{"formula": "amorphous SiBOx (Si:B = 54:46)", "xc": "r2SCAN", "remark": "a learned potential made the glass", "εs": 3.60}
{"formula": "amorphous AlCaOx (Al:Ca = 62:38)", "xc": "r2SCAN", "remark": "a learned potential made the glass", "εs": 9.67}
{"formula": "amorphous Zr50Nb35Ti15 oxide", "xc": "r2SCAN", "remark": "a learned potential made the glass", "εs": 24.3}
{"formula": "amorphous In-Zn-Sn-O (cation ratio In:Zn:Sn = 54:25:21)", "xc": "r2SCAN", "remark": "a learned potential made the glass", "εs": 16.8}